{"compound": "InGaZnO4 in a low-density amorphous state at 5.53 g/cm³", "system": "O atom (bonded to 2 Ga and 1 Zn at 1.82 to 1.96 Å), non-defective cell, melt-quench realization 8", "method": "r²SCAN with semicore states", "remark": "such values missed their lab check; a learned potential made the glass", "¹⁷O quadrupole coupling constant (C_Q) [MHz]": 4.32}
{"compound": "amorphous In-Ga-O with In:Ga = 1:1", "system": "O atom (bonded to 2 In and 1 Ga; 2.99 Å from the defect) at an O vacancy (charge +2; the missing O was bonded to 1 In and 2 Ga; nearest metals Ga at 1.7 Å, Ga at 1.8 Å, In at 2.1 Å, Ga at 3.0 Å and Ga at 3.2 Å)", "method": "LAK on r²SCAN geometries", "remark": "such values missed their lab check; a learned potential made the glass", "¹⁷O quadrupole coupling constant (C_Q) [MHz]": 4.79}
{"compound": "amorphous Ga-Zn-O with Ga:Zn = 1:1", "system": "O atom (bonded to 2 Ga and 1 Zn; 3.25 Å from the defect) at interstitial H (charge -1; as a hydroxyl; nearest metals Zn at 2.3 Å, Ga at 2.3 Å, Ga at 2.5 Å, Ga at 3.2 Å and Zn at 3.3 Å)", "method": "LAK on r²SCAN geometries", "remark": "such values missed their lab check; a learned potential made the glass; it may ionize in a larger cell; metals trap two of the electrons, and in HSE06 such forms are almost never as stable as charge +1; includes a lasting rearrangement of the glass", "¹⁷O quadrupole coupling constant (C_Q) [MHz]": 4.27}
{"compound": "non-crystalline In–Ga–Zn oxide with [In]:[Ga]:[Zn] = 2:1:3", "system": "O atom (bonded to 1 In, 1 Ga and 1 Zn; 3.70 Å from the defect) at interstitial H (charge +1; as a hydroxyl; nearest metals Ga at 2.4 Å, In at 2.6 Å, In at 2.7 Å, In at 2.8 Å and In at 3.1 Å)", "method": "HSE06 on r²SCAN geometries", "remark": "such values missed their lab check; a learned potential made the glass", "¹⁷O quadrupole coupling constant (C_Q) [MHz]": 5.12}
{"compound": "non-crystalline In–Ga–Zn oxide with [In]:[Ga]:[Zn] = 1:2:1", "system": "O atom (bonded to 3 Ga; 3.55 Å from the defect) at an O vacancy holding two H (charge 0; as two H on metals; the missing O was bonded to 1 In, 2 Ga and 1 Zn; nearest metals Zn at 1.9 Å, Ga at 2.0 Å, In at 2.2 Å, Ga at 3.0 Å and Ga at 3.2 Å)", "method": "HSE06 on r²SCAN geometries", "remark": "such values missed their lab check; a learned potential made the glass; includes a lasting rearrangement of the glass", "¹⁷O quadrupole coupling constant (C_Q) [MHz]": 4.75}
{"compound": "amorphous In-Ga-Zn oxide (In:Ga:Zn = 5:1:6)", "system": "O atom (bonded to 3 In and 1 Zn at 2.05 to 2.18 Å), defect-free, quenched sample 1", "method": "HSE06 on r²SCAN geometries", "remark": "such values missed their lab check; a learned potential made the glass", "¹⁷O quadrupole coupling constant (C_Q) [MHz]": -1.87}
{"compound": "amorphous In-Ga-Zn oxide (In:Ga:Zn = 2:1:1)", "system": "O atom (bonded to 1 In, 2 Ga and 1 Zn; to 2 Ga and 1 Zn without the defect; 3.22 Å from the defect) at an O vacancy holding two H (charge +2; as one H on metal and a hydroxyl; the missing O was bonded to 2 Ga and 1 Zn; nearest metals Ga at 1.8 Å, Ga at 1.9 Å, Zn at 2.1 Å, Ga at 2.5 Å and Ga at 3.7 Å)", "method": "HSE06 on r²SCAN geometries", "remark": "such values missed their lab check; a learned potential made the glass", "¹⁷O quadrupole coupling constant (C_Q) [MHz]": -3.72}
{"compound": "non-crystalline In–Ga–Zn oxide with [In]:[Ga]:[Zn] = 3:1:1", "system": "O atom (bonded to 2 In and 2 Zn; 3.61 Å from the defect) at an O vacancy holding two H (charge +2; as one H on metal and a hydroxyl; the missing O was bonded to 1 In and 3 Zn; nearest metals In at 2.0 Å, Zn at 2.1 Å, Zn at 2.3 Å, Zn at 2.8 Å and Zn at 3.1 Å)", "method": "r²SCAN", "remark": "such values missed their lab check; a learned potential made the glass", "¹⁷O quadrupole coupling constant (C_Q) [MHz]": -1.47, "η (EFG)": 0.77}
{"compound": "amorphous In-Ga-Zn oxide (In:Ga:Zn = 3:1:2)", "system": "O atom (bonded to 2 In, 1 Ga and 1 Zn; 3.18 Å from the defect) at an O vacancy holding one H (charge -1; as H on metal; the missing O was bonded to 4 In; nearest metals In at 1.9 Å, In at 2.0 Å, In at 2.3 Å, In at 2.3 Å and Ga at 3.5 Å)", "method": "r²SCAN", "remark": "such values missed their lab check; a learned potential made the glass; metals trap two of the electrons, and in HSE06 such forms are almost never as stable as charge +1", "¹⁷O quadrupole coupling constant (C_Q) [MHz]": -2.72, "η (EFG)": 0.81}
{"compound": "amorphous In-Ga-Zn oxide (In:Ga:Zn = 2:2:1)", "system": "O atom (bonded to 2 Ga and 1 Zn at 1.81 to 2.08 Å), defect-free, quenched sample 6", "method": "HSE06 on r²SCAN geometries", "remark": "such values missed their lab check; a learned potential made the glass", "¹⁷O quadrupole coupling constant (C_Q) [MHz]": 5.06}
{"compound": "amorphous In-Ga-Zn oxide (In:Ga:Zn = 4:2:3)", "system": "O atom (bonded to 3 In and 1 Zn at 1.96 to 2.21 Å), defect-free, quenched sample 1", "method": "HSE06 on r²SCAN geometries", "remark": "such values missed their lab check; a learned potential made the glass", "¹⁷O quadrupole coupling constant (C_Q) [MHz]": 2.64}
{"compound": "Ga2O3 in the amorphous state", "system": "O atom (bonded to 4 Ga; to 3 Ga without the defect; 3.80 Å from the defect) at an O vacancy holding two H (charge 0; as two H on metals; the missing O was bonded to 3 Ga; nearest metals Ga at 1.7 Å, Ga at 1.9 Å, Ga at 2.1 Å, Ga at 2.9 Å and Ga at 3.2 Å)", "method": "LAK on r²SCAN geometries", "remark": "such values missed their lab check; a learned potential made the glass", "¹⁷O quadrupole coupling constant (C_Q) [MHz]": -3.15}
{"compound": "amorphous In-Zn-O with In:Zn = 2:1", "system": "O atom (bonded to 2 In and 2 Zn; 3.74 Å from the defect) at an O vacancy holding one H (charge +1; as H on metal; the missing O was bonded to 3 In and 1 Zn; nearest metals Zn at 2.2 Å, In at 2.2 Å, In at 2.3 Å, In at 2.3 Å and Zn at 3.4 Å)", "method": "LAK on r²SCAN geometries", "remark": "such values missed their lab check; a learned potential made the glass", "¹⁷O quadrupole coupling constant (C_Q) [MHz]": 2.19}
{"compound": "non-crystalline In–Ga–Zn oxide with [In]:[Ga]:[Zn] = 2:1:2", "system": "O atom (bonded to 1 In and 2 Ga at 1.83 to 2.14 Å), non-defective cell, melt-quench realization 3", "method": "LAK on r²SCAN geometries", "remark": "such values missed their lab check; a learned potential made the glass; the sign means little, as η is near 1", "¹⁷O quadrupole coupling constant (C_Q) [MHz]": 4.44}
{"compound": "amorphous In-Zn-O with In:Zn = 1:1", "system": "O atom (bonded to 3 In; 3.80 Å from the defect) at an O vacancy holding one H (charge -1; as H on metal; the missing O was bonded to 2 In and 1 Zn; nearest metals In at 1.6 Å, In at 1.8 Å, Zn at 2.3 Å, In at 3.2 Å and In at 3.3 Å)", "method": "r²SCAN", "remark": "such values missed their lab check; a learned potential made the glass; the structure isn't a minimum in HSE06; it may ionize in a larger cell; metals trap two of the electrons, and in HSE06 such forms are almost never as stable as charge +1", "¹⁷O quadrupole coupling constant (C_Q) [MHz]": 5.47, "η (EFG)": 0.51}
{"compound": "non-crystalline In–Ga–Zn oxide with [In]:[Ga]:[Zn] = 4:1:1", "system": "O atom (bonded to 2 In and 1 Ga; 2.72 Å from the defect) at interstitial H (charge -1; as a hydroxyl; nearest metals In at 2.4 Å, In at 2.4 Å, In at 2.5 Å, In at 2.9 Å and Ga at 3.0 Å)", "method": "LAK on r²SCAN geometries", "remark": "such values missed their lab check; a learned potential made the glass; metals trap two of the electrons, and in HSE06 such forms are almost never as stable as charge +1; includes a lasting rearrangement of the glass", "¹⁷O quadrupole coupling constant (C_Q) [MHz]": 4.96}
{"compound": "amorphous In-Ga oxide (In:Ga = 1:2)", "system": "O atom (bonded to 1 In and 2 Ga at 1.86 to 2.09 Å), defect-free, quenched sample 2", "method": "HSE06 on r²SCAN geometries", "remark": "such values missed their lab check; a learned potential made the glass", "¹⁷O quadrupole coupling constant (C_Q) [MHz]": 6.02}
{"compound": "amorphous In-Zn-O with In:Zn = 1:3", "system": "O atom (bonded to 1 In and 3 Zn at 2.01 to 2.16 Å), non-defective cell, melt-quench realization 1", "method": "r²SCAN", "remark": "such values missed their lab check; a learned potential made the glass", "¹⁷O quadrupole coupling constant (C_Q) [MHz]": 2.01, "η (EFG)": 0.69}
{"compound": "amorphous In-Zn-O with In:Zn = 1:5", "system": "O atom (bonded to 3 In and 1 Zn; 3.94 Å from the defect) at interstitial H (charge +1; as a hydroxyl; nearest metals Zn at 2.4 Å, Zn at 2.4 Å, Zn at 2.6 Å, Zn at 2.7 Å and Zn at 2.7 Å)", "method": "r²SCAN", "remark": "such values missed their lab check; a learned potential made the glass", "¹⁷O quadrupole coupling constant (C_Q) [MHz]": 3.29, "η (EFG)": 0.71}
{"compound": "non-crystalline In–Ga–Zn oxide with [In]:[Ga]:[Zn] = 1:1:2", "system": "O atom (bonded to 1 In, 1 Ga and 2 Zn; 2.84 Å from the defect) at interstitial H (charge -1; as H on metal; nearest metals Zn at 1.7 Å, In at 1.9 Å, Zn at 2.3 Å, Zn at 2.9 Å and Ga at 3.1 Å)", "method": "HSE06 on r²SCAN geometries", "remark": "such values missed their lab check; a learned potential made the glass; usually not the lowest form at this charge; includes a lasting rearrangement of the glass", "¹⁷O quadrupole coupling constant (C_Q) [MHz]": 2.76}
{"compound": "amorphous Ga-Zn-O with Ga:Zn = 2:1", "system": "O atom (bonded to 2 Ga and 1 Zn; 3.04 Å from the defect) at an O vacancy holding one H (charge -1; as H on metal; the missing O was bonded to 3 Ga; nearest metals Ga at 1.8 Å, Ga at 2.4 Å, Ga at 2.5 Å, Ga at 2.6 Å and Zn at 3.0 Å)", "method": "r²SCAN", "remark": "such values missed their lab check; a learned potential made the glass; metals trap two of the electrons, and in HSE06 such forms are almost never as stable as charge +1", "¹⁷O quadrupole coupling constant (C_Q) [MHz]": 6.11, "η (EFG)": 0.01}
{"compound": "amorphous In-Ga-Zn oxide (In:Ga:Zn = 1:3:2)", "system": "O atom (of a hydroxyl; neighbours Zn at 2.08 Å (which has 5 O), In at 2.27 Å (6 O), In at 2.32 Å (6 O); H at 0.971 Å; 0.97 Å from the defect) at interstitial H (charge +1; as a hydroxyl; nearest metals Zn at 2.4 Å, In at 2.5 Å, In at 2.8 Å, Ga at 2.9 Å and Zn at 2.9 Å)", "method": "LAK on r²SCAN geometries", "remark": "such values missed their lab check; a learned potential made the glass", "¹⁷O quadrupole coupling constant (C_Q) [MHz]": -6.26, "η (EFG)": 0.28}
{"compound": "amorphous In-Ga-Zn oxide (In:Ga:Zn = 5:1:3)", "system": "O atom (bonded to 2 In and 1 Ga at 1.84 to 2.29 Å), defect-free, quenched sample 1", "method": "r²SCAN with semicore states", "remark": "such values missed their lab check; a learned potential made the glass", "¹⁷O quadrupole coupling constant (C_Q) [MHz]": -3.11}